Simulation summary

According to r2SCAN+rVV10, a (110) slab of tetragonal PbLa$_{2}$Te$_{4}$ [I$\bar{4}$2d] has a surface energy of 0.6 J/m2.
At the DFT (r2SCAN) level, Ti5N6 [C2/m] shows a ratio of the second-greatest to the greatest of the three principal plasma energies of 0.89, a share of sunlight that a flat surface absorbs of 56 %, a transmittance of daylight through a film 10 nm thick of 50 %, a plasmonic quality −ε1/ε2 at 633 nm of 0.00, a reflectance at 633 nm of 28 % and a contrast of the reflectance between polarisations at 633 nm of 3 points.
At the DFT (r2SCAN) level, HfNb2S9 [P21/m] (wavelength: 633, thickness: 10) shows a yellowness b* of 0.0, a chroma C* of 2, a share of sunlight that a flat surface absorbs of 60 %, a transmittance of daylight through a film 10 nm thick of 59 %, a width of the hyperbolic range of photon energy of 1.28 eV and a contrast of the reflectance between polarisations at 633 nm of 13 points.
According to DFT (r2SCAN), monoclinic Cu$_{7}$Ni$_{4}$Ti$_{2}$VO$_{14}$ [C2/m] (remark: the magnetic order is undecided) has a largest atomic moment of 1.59 μB, a magnetisation of 0.31 T and a lead of parallel spins over the best other order of -1 meV per magnetic atom.
At the DFT (r2SCAN) level, hexagonal Mn$_{3}$Sn [P6$_{3}$/mmc] shows a density of 7.13 g/cm³, an energy above competing phases of 17 meV/atom, a cohesive energy of 3.28 eV/atom and a states at Fermi level of 0.73 per eV per atom.
According to DFT (r2SCAN), monoclinic SrTa$_{2}$Si$_{4}$O$_{14}$ [Pc] has an energy of formation of -3.1 eV/atom.
According to hybrid DFT (HSE06), monoclinic Cu$_{2}$Mg$_{2}$Hg$_{3}$CdGa$_{2}$Te$_{10}$ [C2] has a theoretical least direct gap of 1.11 eV.
At the DFT (r2SCAN) level, chalcopyrite MgSiP2 [I-42d] (temperature: 300) shows a lattice thermal conductivity along c at 300 K by the Boltzmann equation in r2SCAN of 26.03 W/(m K).
According to a calculation of effective masses (r2SCAN on HSE06's structure, without spin-orbit coupling), tetragonal MgBr$_{2}$ [P4$_{2}$/mnm] has a distance from the electrons' edge to the other spin's of 0.00 eV, an electrons' distance to the next band at their edge of 1.79 eV, a holes' least distance to the next band, among the states near their edge of 0.28 eV, a hole mass in the lightest direction of 1.19 mₑ, a hole mass in the heaviest direction of 2.12 mₑ and a distance from the holes' edge to the other spin's of 0.00 eV.
According to DFT (r2SCAN), orthorhombic NbGe$_{2}$ [Cmcm] has a volume of 17 Å³/atom.
According to r2SCAN with independent particles and HSE06's gap, tetragonal Ga$_{2}$Se$_{5}$ [I4/m] has a spread of the onset of absorption between polarisations of 0.30 eV, an electronic permittivity by independent particles of 10.53, a limiting solar efficiency of a film 500 nm thick of 13.4 % and an absorption coefficient at 589 nm of 0.00 per μm.
At the DFT (r2SCAN) level, tetragonal NbMo$_{2}$Ga [P4$_{2}$/mmc] shows a width of the hyperbolic range of photon energy of 0.00 eV, a chroma C* of 3, a lightness L* of 80, a redness a* of 1, a yellowness b* of -2 and a least plasma energy over polarisations of 2.62 eV.
At the r2SCAN+rVV10 level, hexagonal CdZn$_{3}$Se$_{4}$ [P6$_{3}$mc] shows an energy of formation of -0.8 eV/atom.
At the r2SCAN+U level, orthorhombic MgCr$_{2}$O$_{4}$ [Cmcm] shows a shear modulus of 105 GPa and a Young's modulus of 268 GPa.
According to DFT (r2SCAN), orthorhombic CaB$_{4}$ [Pnma] has a volume of 10 Å³/atom.
According to TASK, orthorhombic Ga$_{3}$AsS$_{3}$ [Pmm2] has a theoretical excess of the least direct gap over the band gap in TASK of 0.00 eV.